Computed values

Crystal; Case; Functional; Remark; Quadrupole coupling C_Q of ²H [MHz]; Field-gradient asymmetry η
amorphous InGaZnO4 of low density (4.75 g/cm³); "H atom (of a hydroxyl; nearest O at 1.009 and 1.58 Å; its O has Ga at 1.85 Å (which has 4 O), In at 2.40 Å (5 O), In at 2.46 Å (5 O)) at interstitial H (charge -1; as a hydroxyl; nearest metals Ga at 2.4 Å, Zn at 2.5 Å, In at 2.5 Å, Zn at 3.0 Å and In at 3.0 Å)"; LAK on r2SCAN geometries; "such values missed their lab check, which had only other elements; a learned potential made the glass; it may ionize in a larger cell; metals trap two of the electrons, and in HSE06 such forms are almost never as stable as charge +1"; 0.167; 0.07